Formula	Symmetry	Theory	Result
SnMoS2Se2	#187	DFT-LDA	V/N 20 Å³/atom
CoCu2Al	#166	PET-OMat-S (machine-learned potential)	lowest zone-centre optic mode frequency (negative when imaginary) 88.24 cm⁻¹